Simulation summary

| Formula | System | Method | Interatomic distance d_Na–O from the defect Na, averaged over 2 adjacent O atoms [Å] |
|---|---|---|---|
| alpha-quartz silica | Na at an interstitial site, C1 defect of charge +1, with weakly broken C2 symmetry | HSE06 at r²SCAN's lattice | 2.164 |